Simulation summary

Li2InBS4 in Pc; a calculation of effective masses (r2SCAN on HSE06's structure, without spin-orbit coupling); distance from the electrons' edge to the other spin's 0.00 eV; electrons' distance to the next band at their edge 0.36 eV; holes' least distance to the next band, among the states near their edge 0.03 eV; hole mass in the lightest direction 0.67 mₑ; hole mass in the heaviest direction 2.46 mₑ; distance from the holes' edge to the other spin's 0.00 eV
zinc tin nitride in P3m1, no. 156; a calculation of effective masses (r2SCAN on HSE06's structure, without spin-orbit coupling); distance from the electrons' edge to the other spin's 0.00 eV; electrons' distance to the next band at their edge 3.55 eV; holes' least distance to the next band, among the states near their edge 0.00 eV; hole mass in the lightest direction 0.55 mₑ; hole mass in the heaviest direction 1.75 mₑ; distance from the holes' edge to the other spin's 0.00 eV
Be2Si3CN4 in P21; a calculation of effective masses (r2SCAN on HSE06's structure, without spin-orbit coupling); distance from the electrons' edge to the other spin's 0.00 eV; electrons' distance to the next band at their edge 0.14 eV; holes' least distance to the next band, among the states near their edge 0.10 eV; hole mass in the lightest direction 0.53 mₑ; hole mass in the heaviest direction 7.63 mₑ; distance from the holes' edge to the other spin's 0.00 eV
boron nitride in R3m, no. 160; a calculation of effective masses (r2SCAN on HSE06's structure, without spin-orbit coupling); distance from the electrons' edge to the other spin's 0.00 eV; electrons' distance to the next band at their edge 0.33 eV; holes' least distance to the next band, among the states near their edge 0.00 eV; hole mass in the lightest direction 0.83 mₑ; hole mass in the heaviest direction 1.29 mₑ; distance from the holes' edge to the other spin's 0.00 eV
bismuth orthoarsenate in I41/a, no. 88; a calculation of effective masses (r2SCAN on HSE06's structure, without spin-orbit coupling); distance from the electrons' edge to the other spin's 0.00 eV; electrons' distance to the next band at their edge 1.45 eV; holes' least distance to the next band, among the states near their edge 0.25 eV; hole mass in the lightest direction 1.17 mₑ; hole mass in the heaviest direction 1.51 mₑ; distance from the holes' edge to the other spin's 0.00 eV